crystal & space group & system & theory & remark & result \\
\hline
HfS2Te2Zr & - & neutral Te vacancy defect (next to 1 Hf and 2 Zr) in a sheet, 36-site supercell & PBE & doubtful: the moment doesn't fit the electron count, so bands are partly filled on this k-mesh & net spin magnetisation per cell 1.499 μB; largest atomic spin magnetic moment 0.124 μB \\
Al4C3Ga8 & C2, monoclinic & - & PBE & doubtful & mixing enthalpy with respect to R-3m Ga4C and R-3m Al4C -12.90 meV per atom \\